With LAK on r2SCAN geometries, we obtain for an O atom (bonded to 1 Ga and 3 Zn; to 1 Ga and 2 Zn without the defect; 2.74 Å from the defect) at interstitial H (charge -1; as H on metal; nearest metals Zn at 1.6 Å, Zn at 1.8 Å, In at 2.7 Å, Zn at 3.2 Å and Zn at 3.6 Å) in amorphous InGaZnO4 (cooled at 270 K/ps) (remark: such values missed their lab check; a learned potential made the glass; the structure isn't a minimum in HSE06; usually not the lowest form at this charge) a ¹⁷O NMR quadrupolar coupling parameter C_Q of -3.67 MHz.